First-principles data

We ran DFT-PBE on In8SbPAs6 [Cm] and found that its enthalpy of mixing ΔH_mix from the Cm end members In₄PAs₃ and In₄SbAs₃ is 4.522 meV per atom.